First-principles data

PET-MAD-S 1.6 (machine-learned potential) run on MgRu6As2P2 in Amm2 finished: formation energy = -0.43 eV per atom
MACE-MPA-0 (machine-learned potential) run on ReCoCuPb in F-43m finished: lowest optical phonon at the zone centre (negative if imaginary) = 41.76 cm⁻¹
PET-OMat-S (machine-learned potential) run on CdMgTe2 in P3m1 finished: volume = 35.4 Å³ per atom
MACE-MPA-0 (machine-learned potential) run on ZnCdGe2O6 in R3 (remark: without LO-TO splitting) finished: highest zone-center phonon frequency = 648 cm⁻¹
BLYP run on Sc2Se2Te, 2D form (remark: doubtful) finished: ionization potential = 5.28 eV
TPSS run on Ti4Al2CP in P-3m1 finished: density of states at the Fermi level = 0.554 states/eV per atom
GW (G0W0@LDA) run on Zn2SSe in P3m1 finished: calculated band gap = 2.12 eV
PET-OMAD-S (machine-learned potential) run on TiZrN2 in P-6m2 finished: volume = 10.5 Å³ per atom
DFT (LDA) run on HfPtS4 in P2/m finished: hole mass (harmonic mean over directions) = 0.501 m_e
PBE+D3 run on AgCuIn4 in I422, (110) biaxial strain, ε = -3% finished: density of states within about 0.2 eV of the Fermi level = 0.345 states/eV per atom
DFT (r2SCAN) run on WMoS2Se2, sheet, +1.6% uniaxial strain along a shortest lattice vector finished: energy relative to the unstrained cell = 2.773 meV/atom, uniaxial stress, positive in tension = 1.915 N/m
SevenNet-0 (machine-learned potential) run on CeZnCuO4 in I4mm finished: elastic constant C11 = 217.4 GPa, elastic constant C12 = 127.7 GPa, elastic constant C13 = -4.16 GPa, elastic constant C33 = 78.21 GPa, elastic constant C44 = -36.57 GPa